Relaxed structures from a DFT study of interstitial Li at the As core of the 30° Shockley partial in BAs (F-43m)

They can include metastable forms and reference structures, such as a clean host or a free molecule. Learned potentials proposed many of the starting structures, and made any amorphous part.

The defect in the dipole's cell (As288B288Li, net moment 1 μB), relaxed in r2SCAN:
577
Lattice="18.0959 -16.6167 0.8433 17.1672 16.6167 -0.6945 0 0 13.5337" pbc="T T T"
As 10.554 7.977 -0.269
B 12.536 8.642 -0.169
B 24.26 8.641 -0.21
B 14.598 3.109 -0.057
As 14.535 5.18 -0.114
As 20.401 5.179 -0.092
B 16.491 5.869 -0.092
B 22.339 5.878 -0.137
As 16.469 7.941 -0.104
As 22.32 7.939 -0.146
B 18.424 8.627 -0.099
As 12.548 10.726 -0.147
As 18.428 10.699 -0.075
B 14.525 11.401 -0.084
B 20.381 11.385 -0.094
As 18.514 2.413 -0.02
B 20.447 3.111 -0.047
As 14.571 13.476 -0.016
As 20.406 13.457 -0.038
B 16.546 14.168 0.01
As 10.888 -0.391 0.144
As 16.671 -0.354 0.086
B 12.797 0.307 0.081
B 18.598 0.341 0.066
B 22.655 -2.406 0.223
B 10.934 -2.474 0.252
As 24.708 -5.849 0.378
B 9.053 -5.295 0.404
As 9.043 -3.27 0.397
As 26.686 -3.014 0.421
As 7.092 -5.932 0.501
B 26.68 -5.127 0.47
B 5.183 -2.473 0.612
B 28.707 -2.373 0.775
As 5.241 -0.372 0.752
B 3.348 0.347 0.827
As 34.766 -0.354 0.974
B 32.853 0.353 1.02
As 3.542 2.431 1.008
B 5.548 3.109 1.088
As 28.853 -0.294 1.156
As 5.584 5.189 1.159
B 29.114 3.184 1.296
As 29.139 5.233 1.324
B 7.566 5.863 1.331
B 25.253 5.913 1.444
B 9.562 8.667 1.394
As 9.623 2.313 1.549
As 27.181 2.523 1.487
As 11.59 5.202 1.538
As 23.323 5.195 1.541
As 13.523 7.955 1.542
As 25.241 7.961 1.451
As 21.437 2.422 1.646
B 11.629 3.073 1.601
B 23.361 3.129 1.583
As 17.475 5.176 1.611
B 13.554 5.877 1.562
B 19.421 5.867 1.6
As 19.399 7.934 1.589
B 15.489 8.635 1.584
B 21.345 8.622 1.559
As 15.497 10.71 1.61
As 21.344 10.684 1.579
B 17.46 11.395 1.627
B 21.534 0.35 1.728
As 15.586 2.409 1.664
B 17.527 3.106 1.659
As 17.499 13.469 1.689
B 19.457 14.163 1.68
B 17.748 -13.473 1.846
As 13.76 -0.368 1.803
As 19.603 -0.349 1.76
As 25.397 -0.293 1.752
B 9.89 0.277 1.823
B 15.686 0.337 1.767
As 15.79 -14.173 1.855
As 17.795 -11.402 1.907
B 19.758 -10.711 1.925
As 19.777 -8.637 1.949
B 15.866 -7.945 1.945
As 15.851 -5.878 1.933
B 17.797 -5.185 1.922
As 11.912 -3.145 1.947
As 17.753 -3.115 1.872
B 13.84 -2.439 1.884
B 19.697 -2.42 1.869
As 8.07 -0.574 1.857
B 13.914 -10.698 1.958
As 13.92 -8.637 1.976
B 21.741 -7.948 1.992
As 21.736 -5.869 1.973
B 11.947 -5.213 1.988
B 23.698 -5.17 2.035
As 23.666 -3.09 1.964
B 25.619 -2.356 2.021
As 25.689 -8.653 2.14
B 10.026 -7.983 2.076
As 10.018 -5.936 2.083
B 8.066 -2.574 2.098
As 27.676 -5.848 2.208
B 6.119 -5.253 2.219
B 27.166 0.571 2.174
As 6.127 -3.201 2.26
B 29.664 -5.19 2.377
B 6.331 0.312 2.448
As 29.705 -3.11 2.451
B 31.709 -2.439 2.528
As 2.38 -0.36 2.502
B 0.462 0.349 2.549
As 31.901 -0.354 2.697
B 30.025 0.35 2.777
As 6.542 2.381 2.779
As 30.08 2.453 2.928
B 28.169 5.922 3.037
B 8.56 3.03 3.113
B 26.208 3.288 3.139
As 8.573 5.138 3.058
As 26.208 5.291 3.133
As 10.552 7.962 3.122
B 10.545 5.864 3.169
B 22.345 5.875 3.246
As 22.324 7.937 3.237
B 12.529 8.642 3.219
B 24.268 8.627 3.174
As 12.544 10.728 3.241
As 12.636 2.391 3.324
As 24.327 2.459 3.279
B 14.583 3.104 3.329
B 20.454 3.109 3.336
As 14.536 5.177 3.277
As 20.406 5.178 3.291
B 16.49 5.868 3.294
As 16.469 7.94 3.28
B 18.424 8.628 3.284
As 18.43 10.7 3.308
B 14.521 11.402 3.304
B 20.384 11.387 3.289
As 20.415 13.46 3.343
B 18.617 0.342 3.445
B 24.361 0.37 3.391
As 18.52 2.414 3.363
As 14.565 13.478 3.375
B 16.539 14.168 3.399
As 18.699 -14.177 3.525
As 16.685 -0.353 3.467
As 22.478 -0.335 3.459
B 12.757 0.319 3.478
B 14.847 -13.464 3.575
B 20.676 -13.478 3.551
As 14.879 -11.396 3.629
As 20.728 -11.405 3.618
B 16.829 -10.706 3.61
As 16.841 -8.636 3.633
B 18.795 -7.946 3.636
As 18.783 -5.875 3.623
B 14.87 -5.192 3.625
B 20.737 -5.184 3.644
As 14.829 -3.124 3.579
As 20.694 -3.112 3.587
B 10.926 -2.466 3.642
B 16.764 -2.424 3.551
B 22.641 -2.405 3.61
As 10.83 -0.397 3.552
B 22.704 -10.722 3.682
As 11.005 -8.651 3.746
As 22.729 -8.638 3.7
B 12.945 -7.951 3.68
As 12.931 -5.89 3.67
B 24.702 -7.947 3.798
As 24.71 -5.851 3.761
B 9.039 -5.253 3.792
As 9.018 -3.197 3.79
As 26.701 -3.028 3.798
As 7.093 -5.934 3.885
B 26.686 -5.134 3.852
B 5.199 -2.473 3.994
B 27.228 0.566 3.998
B 28.735 -2.39 4.137
As 5.309 -0.383 4.118
B 3.39 0.341 4.191
As 34.747 -0.354 4.382
As 28.985 -0.317 4.417
B 32.825 0.351 4.432
As 3.55 2.427 4.386
B 5.551 3.106 4.462
As 5.593 5.187 4.537
B 29.133 3.193 4.646
As 27.213 2.515 4.718
As 29.145 5.237 4.697
B 7.577 5.856 4.701
B 9.562 8.668 4.777
As 9.623 2.35 4.889
As 11.561 5.166 4.886
As 23.321 5.197 4.934
B 13.529 5.866 4.943
B 25.251 5.916 4.857
As 13.518 7.945 4.924
As 25.241 7.963 4.856
B 21.344 8.621 4.941
As 25.524 -0.278 5.012
As 15.585 2.411 5.044
As 21.433 2.422 5.038
B 11.592 3.083 4.952
B 17.526 3.106 5.041
B 23.355 3.131 4.974
As 17.476 5.176 4.994
B 19.421 5.867 4.982
As 19.399 7.934 4.971
B 15.485 8.63 4.967
As 15.498 10.705 4.992
As 21.342 10.683 4.963
B 17.461 11.393 5.01
B 15.692 0.339 5.141
B 21.515 0.35 5.137
As 17.503 13.466 5.07
B 19.461 14.162 5.06
As 15.783 -14.173 5.246
B 17.744 -13.474 5.235
As 13.77 -0.364 5.171
As 19.592 -0.349 5.163
B 9.802 0.296 5.219
As 17.793 -11.402 5.293
B 13.918 -10.695 5.338
B 19.756 -10.71 5.31
As 19.777 -8.635 5.333
B 15.866 -7.944 5.329
As 15.851 -5.878 5.318
B 17.796 -5.185 5.306
As 11.917 -3.146 5.325
As 17.752 -3.115 5.257
As 23.679 -3.079 5.342
B 13.843 -2.437 5.263
B 19.694 -2.421 5.256
As 13.922 -8.635 5.359
B 21.742 -7.945 5.376
As 21.739 -5.865 5.356
B 11.949 -5.213 5.369
B 23.705 -5.163 5.416
B 25.644 -2.343 5.385
As 25.692 -8.659 5.521
B 10.027 -7.984 5.455
As 10.02 -5.938 5.455
B 8.048 -2.564 5.529
As 27.673 -5.847 5.595
B 6.116 -5.256 5.603
As 6.119 -3.205 5.65
B 29.657 -5.184 5.766
As 29.693 -3.099 5.847
As 8.047 -0.56 5.818
B 6.243 0.328 5.849
B 31.69 -2.432 5.919
As 2.402 -0.36 5.87
B 0.488 0.349 5.921
As 31.804 -0.34 6.111
B 29.855 0.384 6.199
As 6.528 2.389 6.162
As 30.031 2.465 6.318
As 8.571 5.138 6.439
B 28.176 5.907 6.418
B 8.564 3.031 6.477
B 26.269 3.117 6.511
As 26.243 5.2 6.509
B 10.548 5.856 6.533
As 10.553 7.954 6.499
B 22.339 5.878 6.63
As 22.321 7.939 6.621
B 12.528 8.639 6.598
B 24.26 8.641 6.557
As 12.546 10.722 6.62
B 24.512 0.382 6.739
As 12.631 2.399 6.683
As 18.513 2.413 6.746
As 24.349 2.442 6.654
B 14.58 3.106 6.709
B 20.447 3.111 6.72
As 14.531 5.178 6.653
As 20.402 5.179 6.675
B 16.487 5.868 6.675
As 16.468 7.94 6.663
B 18.423 8.627 6.668
As 18.428 10.698 6.692
B 14.523 11.4 6.683
B 20.38 11.385 6.673
As 20.406 13.457 6.728
As 22.559 -0.336 6.819
B 12.793 0.328 6.845
B 18.597 0.342 6.832
As 14.57 13.475 6.751
B 16.545 14.168 6.777
As 18.708 -14.177 6.906
B 20.681 -13.479 6.93
B 16.759 -2.425 6.936
As 10.89 -0.386 6.911
As 16.671 -0.353 6.853
B 14.824 -13.471 6.962
As 14.871 -11.399 7.014
As 20.732 -11.405 6.998
B 16.824 -10.709 6.994
As 16.84 -8.637 7.016
B 18.795 -7.945 7.02
As 18.785 -5.873 7.006
B 14.866 -5.192 7.009
B 20.741 -5.181 7.027
As 14.824 -3.124 6.962
As 20.701 -3.107 6.968
B 10.935 -2.47 7.02
B 22.654 -2.405 6.989
B 22.708 -10.724 7.06
As 11.001 -8.656 7.129
As 22.73 -8.639 7.082
B 12.943 -7.955 7.064
As 12.927 -5.892 7.054
As 24.708 -5.85 7.145
B 24.703 -7.948 7.177
B 9.053 -5.294 7.171
B 26.68 -5.126 7.237
As 9.044 -3.268 7.164
As 26.686 -3.014 7.188
As 7.092 -5.932 7.268
B 5.181 -2.472 7.379
B 28.707 -2.372 7.542
As 5.239 -0.371 7.516
B 3.346 0.348 7.593
As 34.765 -0.355 7.741
B 32.852 0.353 7.787
As 3.542 2.431 7.773
B 5.547 3.109 7.846
As 28.853 -0.294 7.923
As 5.59 5.189 7.921
B 29.114 3.185 8.063
As 29.139 5.232 8.091
B 7.574 5.859 8.078
B 25.253 5.913 8.211
As 25.241 7.961 8.218
B 9.562 8.668 8.152
As 9.642 2.358 8.253
As 27.181 2.523 8.254
B 11.602 3.091 8.322
B 23.361 3.129 8.35
As 11.565 5.171 8.253
As 23.323 5.195 8.308
B 13.531 5.869 8.323
As 13.519 7.948 8.306
B 15.485 8.632 8.35
B 21.345 8.623 8.326
As 21.344 10.685 8.345
As 15.582 2.41 8.424
As 21.437 2.422 8.412
B 17.524 3.106 8.425
As 17.475 5.176 8.376
B 19.421 5.867 8.366
As 19.399 7.934 8.355
As 15.496 10.708 8.376
B 17.459 11.395 8.394
B 19.456 14.163 8.447
As 19.603 -0.349 8.527
As 25.397 -0.292 8.519
B 15.685 0.339 8.533
B 21.534 0.35 8.495
As 17.498 13.469 8.456
As 15.789 -14.173 8.622
B 17.747 -13.473 8.613
As 17.754 -3.114 8.638
B 13.84 -2.437 8.649
B 19.697 -2.42 8.636
As 8.076 -0.563 8.606
As 13.759 -0.365 8.562
B 9.888 0.308 8.576
As 17.795 -11.402 8.674
B 13.914 -10.699 8.725
B 19.757 -10.711 8.69
As 13.92 -8.637 8.743
As 19.776 -8.636 8.716
B 15.866 -7.945 8.712
As 15.851 -5.878 8.7
As 21.736 -5.869 8.739
B 17.797 -5.185 8.688
As 11.913 -3.145 8.711
As 23.666 -3.09 8.731
B 10.027 -7.983 8.843
B 21.74 -7.947 8.757
As 10.018 -5.936 8.85
B 11.947 -5.213 8.755
B 23.698 -5.169 8.8
B 25.618 -2.355 8.788
As 25.691 -8.657 8.902
B 8.068 -2.567 8.861
B 27.166 0.571 8.941
As 27.676 -5.849 8.973
B 6.12 -5.251 8.985
As 6.129 -3.198 9.024
B 29.664 -5.19 9.143
As 29.705 -3.11 9.218
B 6.333 0.312 9.208
B 31.709 -2.439 9.294
As 2.379 -0.36 9.268
B 0.461 0.349 9.316
As 31.901 -0.354 9.464
B 30.025 0.35 9.544
As 6.542 2.381 9.533
As 30.08 2.453 9.695
B 8.557 3.035 9.831
As 8.571 5.142 9.813
B 28.169 5.922 9.804
B 26.208 3.288 9.906
As 26.208 5.292 9.9
B 10.544 5.865 9.896
As 10.552 7.962 9.878
B 24.268 8.628 9.94
As 12.635 2.389 10.047
As 24.327 2.459 10.046
As 14.534 5.177 10.031
B 22.345 5.875 10.013
As 16.468 7.94 10.045
As 22.324 7.937 10.004
B 12.529 8.642 9.981
As 12.544 10.727 10.006
As 18.519 2.414 10.128
B 14.582 3.104 10.092
B 20.454 3.109 10.102
As 20.406 5.178 10.057
B 16.488 5.868 10.058
B 18.424 8.628 10.051
As 18.43 10.7 10.074
B 14.521 11.402 10.07
B 20.384 11.387 10.055
As 14.565 13.478 10.142
As 20.415 13.46 10.109
As 16.685 -0.353 10.232
As 22.477 -0.335 10.225
B 12.758 0.319 10.24
B 18.617 0.342 10.212
B 24.361 0.37 10.158
B 16.539 14.168 10.166
As 18.699 -14.177 10.292
B 14.847 -13.464 10.342
B 20.675 -13.478 10.315
As 14.829 -3.124 10.343
B 16.764 -2.424 10.318
As 10.83 -0.394 10.303
As 14.879 -11.396 10.396
As 20.728 -11.405 10.382
B 16.829 -10.706 10.376
B 22.703 -10.721 10.441
As 16.841 -8.636 10.399
B 12.945 -7.951 10.447
B 18.795 -7.946 10.403
As 12.931 -5.89 10.437
As 18.783 -5.874 10.39
B 14.87 -5.192 10.391
B 20.737 -5.184 10.411
As 20.694 -3.112 10.354
B 10.926 -2.464 10.404
B 22.641 -2.405 10.376
As 11.005 -8.651 10.512
As 22.728 -8.638 10.465
As 24.71 -5.85 10.526
B 24.701 -7.946 10.557
B 9.039 -5.252 10.558
B 26.686 -5.133 10.616
As 9.018 -3.195 10.553
As 26.701 -3.028 10.565
As 7.093 -5.933 10.651
B 5.2 -2.473 10.76
B 27.228 0.566 10.765
B 28.735 -2.39 10.903
As 5.311 -0.384 10.879
B 3.392 0.34 10.956
As 34.747 -0.354 11.149
As 3.549 2.426 11.15
As 28.985 -0.317 11.184
B 32.826 0.351 11.199
B 5.55 3.107 11.217
As 5.585 5.188 11.298
B 29.133 3.193 11.413
B 7.565 5.867 11.445
As 27.213 2.515 11.485
As 29.146 5.237 11.464
B 9.561 8.67 11.534
As 9.593 2.318 11.601
As 11.579 5.196 11.606
B 25.251 5.917 11.624
As 25.241 7.963 11.623
B 11.612 3.068 11.669
B 23.355 3.131 11.741
As 23.321 5.197 11.701
B 13.547 5.872 11.705
B 19.421 5.867 11.748
As 19.399 7.934 11.737
As 13.522 7.951 11.688
B 15.489 8.632 11.733
B 21.344 8.621 11.708
As 21.341 10.683 11.729
As 25.524 -0.278 11.779
As 15.587 2.41 11.804
As 21.432 2.422 11.805
B 17.528 3.106 11.807
As 17.476 5.176 11.758
As 15.499 10.707 11.758
B 17.463 11.394 11.776
As 17.504 13.467 11.836
B 19.462 14.162 11.827
As 13.771 -0.368 11.932
As 19.592 -0.349 11.929
B 15.693 0.338 11.908
B 21.515 0.35 11.904
As 15.783 -14.173 12.013
B 17.744 -13.474 12.002
As 17.752 -3.115 12.024
B 13.843 -2.439 12.028
B 19.694 -2.421 12.023
B 9.803 0.279 11.978
As 17.793 -11.402 12.059
B 13.918 -10.695 12.105
B 19.756 -10.71 12.076
As 13.921 -8.635 12.126
As 19.777 -8.635 12.1
B 15.866 -7.944 12.096
B 21.742 -7.945 12.141
As 15.851 -5.877 12.084
As 21.739 -5.865 12.123
B 11.948 -5.213 12.135
B 17.796 -5.185 12.073
As 11.916 -3.146 12.089
As 23.679 -3.079 12.109
B 10.027 -7.984 12.221
As 10.019 -5.937 12.221
B 23.705 -5.163 12.182
B 25.644 -2.343 12.151
As 25.688 -8.651 12.283
B 8.048 -2.567 12.294
As 27.673 -5.845 12.359
B 6.116 -5.256 12.37
As 6.119 -3.206 12.416
B 29.658 -5.184 12.532
As 29.693 -3.099 12.613
As 8.047 -0.565 12.579
As 2.404 -0.36 12.637
B 6.244 0.322 12.613
B 31.69 -2.432 12.686
B 0.489 0.349 12.688
As 31.804 -0.34 12.878
As 6.507 2.384 12.924
B 29.855 0.384 12.966
As 30.031 2.465 13.085
B 8.519 3.011 13.223
As 8.525 5.169 13.199
B 28.176 5.908 13.185
B 26.269 3.117 13.278
As 26.243 5.2 13.276
B 10.554 5.9 13.292
As 24.349 2.442 13.421
Li 10.562 3.757 13.372
B 24.512 0.382 13.506
As 12.668 2.372 13.456
As 22.559 -0.336 13.586
As 18.709 -14.177 13.673
B 14.824 -13.471 13.729
B 20.683 -13.479 13.696
As 14.824 -3.124 13.729
As 20.701 -3.107 13.735
B 16.759 -2.425 13.702
As 14.871 -11.399 13.781
As 20.732 -11.406 13.765
B 16.825 -10.709 13.761
B 22.707 -10.724 13.827
As 16.84 -8.637 13.783
As 22.729 -8.639 13.849
B 12.943 -7.954 13.83
B 18.795 -7.946 13.787
As 12.927 -5.891 13.821
As 18.785 -5.873 13.773
B 14.866 -5.192 13.776
B 20.741 -5.181 13.794
As 11 -8.655 13.896
B 24.702 -7.948 13.944
